Formula	Functional	Remark	log₁₀ of the forward rate constant kf (s⁻¹) at 200 °C	log₁₀ of the forward rate constant kf (s⁻¹) at 300 °C	log₁₀ of the forward rate constant kf (s⁻¹) at 400 °C	log10 of the backward rate constant in site⁻¹ s⁻¹ at 300 °C and unit coverages
surface dissociation step Hf(NH2)* + * → Hf(NH)* + H* on Hf/N-terminated HfN(100)	harmonic transition-state theory on rev-vdW-DF2	this method missed its lab check on barriers; the program warned about an electronic state; the barrier may be too low, as DFT didn't follow the whole path	6.0	7.2	8.1	1.1